Simulation summary

NbW3S8 (niobium tungsten sulfide) [Cm], 2D sheet, 2 monolayers by LDA => N(E) within ~0.2 eV of E_F 0.320 states/eV per atom